GaBi (P4/nmm, #129), (100) facet, 11.7 Å thick layer by BLYP → work function 3.94 eV
ordered Sn$_{0.5}$Ge$_{0.5}$Se$_{2}$, 2D form by HSEsol → electron affinity 5.55 eV